crystal & case & theory & remark & result \\
\hline
a-InGaZnO (In:Ga:Zn = 1:3:6) & Zn atom (bonded to 3 O; 3.82 Å from the defect) at an O vacancy (charge +2; the missing O was bonded to 1 In, 1 Ga and 2 Zn; nearest metals Ga at 2.2 Å, Zn at 2.2 Å, Zn at 2.3 Å, In at 2.5 Å and Zn at 2.9 Å) & r2SCAN meta-GGA & such values missed their lab check; a learned potential made the glass & ⁶⁷Zn NQCC (C_Q) 58.9 MHz; asymmetry parameter η of the electric field gradient tensor 0.06 \\
amorphous-phase InGaZnO$_4$ & Zn atom (bonded to 4 O; 3.09 Å from the defect) at an O vacancy with one H 2.4 Å away (charge -1; as H on metal; the missing O was bonded to 3 In and 1 Ga; the metals nearest to the vacant site are Ga at 1.4 Å, In at 1.9 Å, In at 2.1 Å, In at 2.5 Å and Ga at 3.4 Å) & r2SCAN meta-GGA & such values missed their lab check; a learned potential made the glass; it may ionize in a larger cell; metals trap two of the electrons, and in HSE06 such forms are almost never as stable as charge +1 & ⁶⁷Zn NQCC (C_Q) -17.1 MHz; asymmetry parameter η of the electric field gradient tensor 0.60 \\
a-InGaZnO (In:Ga:Zn = 5:1:6) & Zn atom (bonded to 5 O; 2.36 Å from the defect) at interstitial H (charge -1; as a hydroxyl; nearest metals Zn at 2.4 Å, Zn at 2.4 Å, Zn at 2.4 Å, Ga at 2.6 Å and In at 2.7 Å) & r2SCAN meta-GGA & such values missed their lab check; a learned potential made the glass; it may ionize in a larger cell; metals trap two of the electrons, and in HSE06 such forms are almost never as stable as charge +1; includes a lasting rearrangement of the glass; the sign means little, as η is near 1 & ⁶⁷Zn NQCC (C_Q) -19.6 MHz; asymmetry parameter η of the electric field gradient tensor 0.90 \\
In-Zn-O in the amorphous phase (In:Zn at. ratio 1:2) & Zn atom (bonded to 5 O at 1.94 to 2.32 Å), pristine structure from quench run 5 & HSE06 on r2SCAN geometries & such values missed their lab check; a learned potential made the glass & ⁶⁷Zn NQCC (C_Q) 27.5 MHz \\
a-InGaZnO (In:Ga:Zn = 1:2:1) & Zn atom (bonded to 4 O; to 5 O without the defect; 3.72 Å from the defect) at interstitial H (charge -1; as H on metal; nearest metals Zn at 1.7 Å, Ga at 1.9 Å, Zn at 2.4 Å, Ga at 2.5 Å and In at 3.4 Å) & HSE06 on r2SCAN geometries & such values missed their lab check; a learned potential made the glass; usually not the lowest form at this charge & ⁶⁷Zn NQCC (C_Q) -23.1 MHz \\
amorphous Ga-Zn oxide (Ga:Zn = 1:1) & Zn atom (bonded to 4 O at 1.88 to 2.20 Å), defect-free, quenched sample 8 & r2SCAN meta-GGA & such values missed their lab check; a learned potential made the glass & ⁶⁷Zn NQCC (C_Q) 31.0 MHz; asymmetry parameter η of the electric field gradient tensor 0.48 \\
Ga-Zn-O in the amorphous phase (Ga:Zn at. ratio 1:2) & Zn atom (bonded to 4 O; 3.33 Å from the defect) at an O vacancy holding one H (charge +1; as H on metal; the missing O was bonded to 4 Zn; nearest metals Zn at 1.7 Å, Zn at 1.9 Å, Zn at 2.1 Å, Zn at 2.4 Å and Zn at 3.4 Å) & HSE06 on r2SCAN geometries & such values missed their lab check; a learned potential made the glass; the sign means little, as η is near 1 & ⁶⁷Zn NQCC (C_Q) -16.2 MHz \\
In-Zn-O in the amorphous phase (In:Zn at. ratio 1:3) & Zn atom (bonded to 4 O; 3.92 Å from the defect) at an O vacancy (charge 0; the missing O was bonded to 4 Zn; nearest metals Zn at 1.6 Å, Zn at 1.8 Å, Zn at 1.9 Å, Zn at 2.1 Å and Zn at 3.5 Å) & LAK on r2SCAN geometries & such values missed their lab check; a learned potential made the glass & ⁶⁷Zn NQCC (C_Q) 26.4 MHz \\
a-InGaZnO (In:Ga:Zn = 2:1:2) & Zn atom (bonded to 4 O; 2.53 Å from the defect) at interstitial H (charge -1; as a hydroxyl; nearest metals Zn at 2.5 Å, In at 2.8 Å, In at 3.0 Å, In at 3.1 Å and Zn at 3.2 Å) & HSE06 on r2SCAN geometries & such values missed their lab check; a learned potential made the glass; metals trap two of the electrons, and in HSE06 such forms are almost never as stable as charge +1 & ⁶⁷Zn NQCC (C_Q) -22.8 MHz \\
a-InGaZnO (In:Ga:Zn = 2:3:1) & Zn atom (bonded to 4 O; 3.38 Å from the defect) at an O vacancy holding two H (charge +2; as one H on metal and a hydroxyl; the missing O was bonded to 2 In and 1 Ga; nearest metals Ga at 1.8 Å, In at 2.1 Å, In at 2.5 Å, Ga at 2.9 Å and Zn at 3.1 Å) & r2SCAN meta-GGA & such values missed their lab check; a learned potential made the glass & ⁶⁷Zn NQCC (C_Q) 9.7 MHz; asymmetry parameter η of the electric field gradient tensor 0.72 \\
amorphous In-Ga-Zn oxide (In:Ga:Zn = 2:1:3) & Zn atom (bonded to 4 O; 2.87 Å from the defect) at interstitial H (charge -1; as H on metal; nearest metals Zn at 1.5 Å, Zn at 1.8 Å, Zn at 1.9 Å, Zn at 2.9 Å and Zn at 3.4 Å) & HSE06 on r2SCAN geometries & such values missed their lab check; a learned potential made the glass; usually not the lowest form at this charge; includes a lasting rearrangement of the glass; the sign means little, as η is near 1 & ⁶⁷Zn NQCC (C_Q) -15.2 MHz \\
In-Zn-O in the amorphous phase (In:Zn at. ratio 1:5) & Zn atom (bonded to 4 O; 3.10 Å from the defect) at interstitial H (charge -1; as a hydroxyl; nearest metals Zn at 2.4 Å, Zn at 2.4 Å, In at 2.6 Å, Zn at 2.7 Å and In at 2.9 Å) & HSE06 on r2SCAN geometries & such values missed their lab check; a learned potential made the glass; it may ionize in a larger cell; metals trap two of the electrons, and in HSE06 such forms are almost never as stable as charge +1 & ⁶⁷Zn NQCC (C_Q) 21.7 MHz \\
Ga-Zn-O in the amorphous phase (Ga:Zn at. ratio 2:1) & Zn atom (neighbours O at 1.92, 1.96, 1.98 and 2.11 Å; nearest metal Ga at 2.69 Å; 3.39 Å from the defect) at interstitial H (charge +1; as a hydroxyl; nearest metals Ga at 2.5 Å, Zn at 2.6 Å, Ga at 3.2 Å, Zn at 3.3 Å and Ga at 3.3 Å) & LAK on r2SCAN geometries & such values missed their lab check; a learned potential made the glass; includes a lasting rearrangement of the glass & ⁶⁷Zn NQCC (C_Q) 19.1 MHz; asymmetry parameter η of the electric field gradient tensor 0.69 \\
In-Zn-O in the amorphous phase (In:Zn at. ratio 5:1) & Zn atom (bonded to 4 O at 1.89 to 2.09 Å), pristine structure from quench run 7 & HSE06 on r2SCAN geometries & such values missed their lab check; a learned potential made the glass & ⁶⁷Zn NQCC (C_Q) 25.1 MHz \\
amorphous In-Ga-Zn oxide (In:Ga:Zn = 3:2:1) & Zn atom (bonded to 5 O; 3.75 Å from the defect) at an O vacancy (charge 0; the missing O was bonded to 1 In, 1 Ga and 2 Zn; nearest metals Ga at 1.7 Å, Zn at 2.0 Å, In at 2.4 Å, Zn at 2.5 Å and Ga at 3.2 Å) & LAK on r2SCAN geometries & such values missed their lab check; a learned potential made the glass & ⁶⁷Zn NQCC (C_Q) -7.8 MHz \\
a-InGaZnO (In:Ga:Zn = 1:3:2) & Zn atom (bonded to 4 O; 3.65 Å from the defect) at an O vacancy (charge +2; the missing O was bonded to 3 Ga; nearest metals Ga at 1.9 Å, Ga at 2.1 Å, Ga at 2.4 Å, Ga at 3.3 Å and Ga at 3.3 Å) & HSE06 on r2SCAN geometries & such values missed their lab check; a learned potential made the glass; includes a lasting rearrangement of the glass & ⁶⁷Zn NQCC (C_Q) 20.0 MHz \\
amorphous Ga-Zn oxide (Ga:Zn = 1:5) & Zn atom (bonded to 4 O; 3.49 Å from the defect) at interstitial H (charge -1; as H on metal; nearest metals Zn at 1.6 Å, Zn at 1.8 Å, Zn at 3.1 Å, Zn at 3.2 Å and Ga at 3.3 Å) & r2SCAN meta-GGA & such values missed their lab check; a learned potential made the glass; usually not the lowest form at this charge & ⁶⁷Zn NQCC (C_Q) -19.1 MHz; asymmetry parameter η of the electric field gradient tensor 0.75 \\
a-InGaZnO (In:Ga:Zn = 5:1:3) & Zn atom (bonded to 4 O; 3.39 Å from the defect) at an O vacancy holding one H (charge -1; as H on metal; the missing O was bonded to 1 In, 1 Ga and 1 Zn; nearest metals Zn at 1.5 Å, In at 2.1 Å, Ga at 2.5 Å, Zn at 3.3 Å and Zn at 3.4 Å) & r2SCAN meta-GGA & such values missed their lab check; a learned potential made the glass; it may ionize in a larger cell; metals trap two of the electrons, and in HSE06 such forms are almost never as stable as charge +1; the sign means little, as η is near 1 & ⁶⁷Zn NQCC (C_Q) -20.7 MHz; asymmetry parameter η of the electric field gradient tensor 0.95 \\
a-InGaZnO (In:Ga:Zn = 3:1:2) & Zn atom (bonded to 4 O; 3.19 Å from the defect) at an O vacancy (charge +2; the missing O was bonded to 2 In, 1 Ga and 1 Zn; nearest metals In at 2.0 Å, Ga at 2.1 Å, In at 2.6 Å, Zn at 2.8 Å and Zn at 3.2 Å) & r2SCAN meta-GGA & such values missed their lab check; a learned potential made the glass; includes a lasting rearrangement of the glass & ⁶⁷Zn NQCC (C_Q) -11.5 MHz; asymmetry parameter η of the electric field gradient tensor 0.73 \\
amorphous In-Ga-Zn oxide (In:Ga:Zn = 1:1:2) & Zn atom (bonded to 5 O; 2.00 Å from the defect) at an O vacancy with one H 4.3 Å away (charge -1; as H on metal; the missing O was bonded to 2 In and 2 Zn; the metals nearest to the vacant site are In at 1.7 Å, Zn at 1.9 Å, Zn at 2.0 Å, Zn at 2.6 Å and Zn at 3.3 Å) & r2SCAN meta-GGA & such values missed their lab check; a learned potential made the glass; it may ionize in a larger cell; metals trap two of the electrons, and in HSE06 such forms are almost never as stable as charge +1; includes a lasting rearrangement of the glass & ⁶⁷Zn NQCC (C_Q) -14.7 MHz; asymmetry parameter η of the electric field gradient tensor 0.84 \\
In-Zn-O in the amorphous phase (In:Zn at. ratio 2:1) & Zn atom (bonded to 4 O; 2.36 Å from the defect) at interstitial H (charge +1; as a hydroxyl; nearest metals Zn at 2.4 Å, In at 2.8 Å, In at 2.8 Å, In at 2.9 Å and In at 3.2 Å) & LAK on r2SCAN geometries & such values missed their lab check; a learned potential made the glass & ⁶⁷Zn NQCC (C_Q) 26.6 MHz \\
a-InGaZnO (In:Ga:Zn = 1:1:4) & Zn atom (bonded to 4 O at 1.99 to 2.06 Å), pristine structure from quench run 6 & r2SCAN meta-GGA & such values missed their lab check; a learned potential made the glass & ⁶⁷Zn NQCC (C_Q) -14.9 MHz; asymmetry parameter η of the electric field gradient tensor 0.43 \\
a-InGaZnO (In:Ga:Zn = 4:1:1) & Zn atom (bonded to 4 O at 1.85 to 2.03 Å), pristine structure from quench run 7 & r2SCAN meta-GGA & such values missed their lab check; a learned potential made the glass & ⁶⁷Zn NQCC (C_Q) -26.7 MHz; asymmetry parameter η of the electric field gradient tensor 0.33 \\
a-InGaZnO (In:Ga:Zn = 1:4:1) & Zn atom (bonded to 4 O at 1.92 to 2.05 Å), pristine structure from quench run 6 & HSE06 on r2SCAN geometries & such values missed their lab check; a learned potential made the glass & ⁶⁷Zn NQCC (C_Q) 23.9 MHz \\